Calculated properties

Task: estimate the r2SCAN with HSE06 band edges result for a Mg-on-Y substitution (Mg_Y) in fergusonite yttrium orthoniobate.
Answer: (3+/2+) CTL above the VBM 0.01 eV and (3+/2+) CTL below the CBM 5.23 eV

Q: What does r2SCAN+U give for CoEu2BaO5 (No. 71)?
A: The Vzz at the Ba nucleus is 8.31 ×10²¹ V/m², the quadrupole asymmetry parameter for barium is 0.94, the size of the Ba NMR quadrupolar coupling CQ is 47.4 MHz, the Ba NQR frequency ν_NQR (highest line) is 27.0 MHz, the Vzz at the Co nucleus is -10.0 ×10²¹ V/m² and the quadrupole asymmetry parameter for cobalt is 0.60.

Q: What does r2SCAN meta-GGA give for Co13La (No. 226)?
A: The color parameter b* is -1.

Q: What does HSE06 hybrid DFT give for interstitial H in BaYCuTe3 (Cmcm)?
A: The (+/-) CTL above the VBM is 0.69 eV and the (+/-) CTL below the CBM is 0.47 eV.

Q: What does r2SCAN meta-GGA give for Al2BaGeS6 (No. 1)?
A: The r.m.s. amplitude of vibration of germanium parallel to the a axis at 298 K is 0.093 angstrom, the square root of the b-axis mean-square displacement of Ge at 298 K is 0.096 angstrom, the Ge c-axis RMS displacement at 298 K is 0.102 angstrom, the r.m.s. amplitude of vibration of sulfur parallel to the a axis at 298 K is 0.112 angstrom, the square root of the b-axis mean-square displacement of S at 298 K is 0.109 angstrom and the S c-axis RMS displacement at 298 K is 0.109 angstrom.

Q: What does HSE06+SOC give for free holes in platinous oxide (PtO) (No. 131)?
A: The largest ratio of power factor to scattering time at room temperature is 10 ×10¹⁰ W/(m K² s), the largest ratio of power factor to scattering time at 600 K is 42 ×10¹⁰ W/(m K² s) and the largest ratio of power factor to scattering time at 900 K is 87 ×10¹⁰ W/(m K² s).

Task: estimate the r2SCAN meta-GGA result for Zn12IrMg6 (No. 148).
Answer: Vzz at the Ir nucleus -9.03 ×10²¹ V/m² and quadrupole asymmetry parameter for iridium 0.00

Q: What does r2SCAN meta-GGA give for the 197Au Mössbauer spectrum of Ga3Au2IrZrHf2 (No. 38)?
A: The nuclear quadrupole splitting of Au is -0.91 mm/s, the Vzz at the Au nucleus is -8.51 ×10²¹ V/m² and the quadrupole asymmetry parameter for gold is 0.19.

Task: estimate the r2SCAN+rVV10 result for PaIn2BaCl8 (No. 47).
Answer: ⟨V_Bader⟩(Ba) 26.6 Å^3, ⟨V_Bader⟩(In) 28.9 Å^3, ⟨V_Bader⟩(Pa) 19.6 Å^3 and ⟨V_Bader⟩(Cl) 30.4 Å^3

Q: What does HSE06 hybrid DFT give for UCrNa2S4 (No. 10)?
A: The calculated direct band gap is 1.47 eV.

Task: estimate the r2SCAN with HSE06 band edges result for a Tm-on-Pr substitution (Tm_Pr) in praseodymium orthoborate (PrBO3) (No. 62) (in the growth that favours it most).
Answer: defect formation energy of the +1 charge state for EF at the valence band edge -0.13 eV and defect formation energy of the 0 charge state for EF at the valence band edge 0.70 eV

Task: estimate the r2SCAN meta-GGA result for SrCaAl4O8 (Imm2) (remark: signs depend on the cell's orientation).
Answer: SHG tensor component d32 0.47 pm/V, SHG tensor component d31 0.42 pm/V and SHG tensor component d33 -0.29 pm/V

Task: estimate the r2SCAN meta-GGA result for non-crystalline As–Te (19 at.% As and 81 at.% Te).
Answer: static relative permittivity 31.370

Task: estimate the r2SCAN meta-GGA result for PtIr2Mg3YLa2 (No. 38).
Answer: quadrupole asymmetry parameter for lanthanum 0.12

Q: What does r2SCAN meta-GGA give for Au2CdO4 (No. 88)?
A: The Vzz at the Au nucleus is 10.8 ×10²¹ V/m², the quadrupole asymmetry parameter for gold is 0.89, the size of the Au NMR quadrupolar coupling CQ is 143 MHz and the Au NQR frequency ν_NQR (highest line) is 80.6 MHz.

Task: estimate the HSE06 hybrid DFT result for K4LaNp3S8 (R-3m).
Answer: calculated band gap 1.7 eV